First-principles data

compound  space group  method  DOS within ~0.4 eV of E_F [states/eV per atom]  spin polarization around the Fermi energy [%]  maximum local spin moment [μB]
Mn2Pd5Cu  I4/mmm  GGA-PBEsol  0.761  20.51  3.884